Simulation summary

Calculations on V_Br in C15H12Br2N2O3 [No. 9] (site 4a at 0.09 0.27 0.56, in equilibrium with the phases into which the crystal would decompose) with r2SCAN+rVV10 with HSE06 band edges yield an energy of defect formation with the Fermi level at the gap centre of 1.68 eV.
With r2SCAN+rVV10 with HSE06 band edges, we obtain for Cd2ZnSe3 [Imm2] a p-type doping limit above the VBM of -0.30 eV and an EC − EF at the n-type dopability limit of -0.64 eV.
Calculations on Mo migration by the interstitial mechanism in InGaAs2 (ordered zinc-blende, charge +2, unpaired electrons: 2) with RPA+ on r2SCAN's orbitals (remark: The search reached its limit of time before it had tried every likely hop, so a lower path is likelier than usual; If the spin changes on the way, to 4 unpaired electrons, the barrier in r2SCAN could be as low as 0.62 eV; If the spin changes on the way, to 4 unpaired electrons, the barrier in HSE06 could be as low as 0.62 eV) yield a (0 0 1) in-plane migration barrier of 1.07 eV.
Calculations on F_O-F_O in α-Al2O3 with DFT-HSE06 yield a (+2/0) CTL above the VBM of 6.60 eV, a (+2/0) CTL below the CBM of 1.51 eV, a (0/−2) CTL above the VBM of 7.74 eV and a (0/−2) CTL below the CBM of 0.36 eV.
With RPA+ on HSE06's orbitals, we obtain for argon diffusing interstitially in Si2N2O (orthorhombic, net charge 0) (remark: this method missed its lab check) a migration energy along the [0 0 1] direction of 0.80 eV.
With r2SCAN+rVV10, we obtain for the (001) surface of Ba2GeSe2S2 [P21/m] (ending in Ba over S) a height of occupied surface states above the valence-band maximum (VBM) of 0.27 eV and a half the trace of the surface stress tensor (tensile positive) of 0.4 N/m.
With DFT-HSE06, we obtain for F_S in 8H-ZnS (site 2b at 1/3 2/3 0.84) a (+1/−1) CTL above the VBM of 2.64 eV and a (+1/−1) CTL below the CBM of 0.75 eV.
Calculations on N_i in diamond cubic Si (in the growth that favours it most) with r2SCAN with HSE06 band edges yield a ΔEf(q = +1) with the Fermi energy at the VBM of 2.77 eV, a ΔEf(q = 0) with the Fermi energy at the VBM of 3.30 eV and a ΔEf(q = -1) with the Fermi energy at the VBM of 4.22 eV.
Calculations on Ca_La in La2O2(SO4) [No. 15] with r2SCAN with HSE06 band edges (remark: further charges may be stable) yield a (+2/+1) CTL above the VBM of 0.96 eV, a (+2/+1) CTL below the CBM of 5.84 eV, a (+1/−1) CTL above the VBM of 1.21 eV and a (+1/−1) CTL below the CBM of 5.58 eV.
With DFT-HSE06, we obtain for the (001) surface of Al2GeTe [I-42d] (ending in half a plane of Al over GeTe, from the bulk band edges) an ionization potential (IP) of 5.22 eV.
With r2SCAN with HSE06 band edges, we obtain for Ti on Al's site in wurtzite AlN [P63mc] a zero-phonon energy for hole capture at a centre of charge 0 of 3.90 eV, a dFC (hole capture, initial charge state 0) of 0.80 eV, an avg. phonon energy (h⁺ capture at q = 0) of 84 meV, a Huang–Rhys factor S (lower bound, hole capture, q = 0) of 9.6, a classical hole capture barrier (q = 0) of 2.98 eV and an Eem (radiative h⁺ capture, initial charge 0) of 3.10 eV.
With r2SCAN+rVV10, we obtain for a (001)-oriented surface of C15H10AgN5O4 [No. 4] (top layer H (out of CH), then H, C, C (out of CH) and H) a cleavage energy per unit area of 17.0 meV/Å² and a half the trace of the surface stress tensor (tensile positive) of 0.0 N/m.
With r2SCAN with HSE06 band edges, we obtain for N on S's site in MgZn3S4 [P-43m] a PL FWHM (300 K, electron capture, initial charge 0) of 0.40 eV.
With r2SCAN with HSE06 band edges, we obtain for V_N in BaHfN2 [No. 129] (site 2c at 0.25 0.25 0.68, in the growth that favours it most) (remark: further charges may be stable) a ΔEf(q = +3) with the Fermi energy at the VBM of -1.66 eV, a ΔEf(q = +2) with the Fermi energy at the VBM of -2.02 eV, a ΔEf(q = +1) with the Fermi energy at the VBM of -0.97 eV and a ΔEf(q = 0) with the Fermi energy at the VBM of 1.31 eV.
Calculations on V5W3O20 [P1] with r2SCAN+U yield a shortest V–O bond length of 1.59 Å and a shortest W–O bond length of 1.75 Å.
With r2SCAN+rVV10, we obtain for a (131)-oriented surface of Ca6Se5S [No. 12] (top layer Ca6Se5S, then Ca6Se5S, from the bulk band edges) a conduction band minimum below the vacuum level of 2.48 eV.
Calculations on a (110)-oriented surface of L21 Ni2HfSn (top layer Ni2HfSn, then Ni2HfSn) with DFT-r2SCAN yield a half the trace of the surface stress tensor (tensile positive) of 3.0 N/m.
Calculations on the (11-20) surface of Y6IrO12 [R-3] (ending in Y over O) with DFT-r2SCAN yield an outward relaxation of surface Y atoms relative to the slab center of -0.24 Å.
Calculations on lithium diffusing interstitially in SiC [No. 216] (3C, singly positive) with DFT-HSE06 yield an energy barrier for three-dimensional migration of 2.01 eV.
Calculations on a (110)-oriented surface of W3Mo [No. 123] (top layer WMo, then 2 W and, on the other side, top layer 2 W, then WMo) with DFT-r2SCAN yield an avg. surface energy γs of 4.17 J/m2 and a mean surface stress (fxx + fyy)/2 (tension positive) of 3.0 N/m.
Calculations on a (111)-oriented surface of B2 LiHg (top layer Li, then Hg) with DFT-r2SCAN yield a WF of 2.83 eV.
Calculations on Zn2SiO4 [I-42d] with DFT-r2SCAN yield a calculated band-gap energy of 3.40 eV. Experiment gives Zn2SiO4 (willemite, R-3) a band gap of 5.4 eV.
Calculations on V_Sn in Ca2Al2Sn2O9 [No. 60] with r2SCAN with HSE06 band edges (remark: further charges may be stable) yield a (+2/+1) CTL above the VBM of 1.35 eV, a (+2/+1) CTL below the CBM of 3.49 eV, a (+1/0) CTL above the VBM of 1.98 eV, a (+1/0) CTL below the CBM of 2.86 eV, a (−3/−4) CTL above the VBM of 3.75 eV and a (−3/−4) CTL below the CBM of 1.08 eV.
With DFT-HSE06, we obtain for As_Al in AgAl3As2Te2 [No. 115] (site 2f at 0.5 0.5 0.28) (remark: further charges may be stable) a (0/−2) CTL above the VBM of 1.24 eV and a (0/−2) CTL below the CBM of 0.30 eV.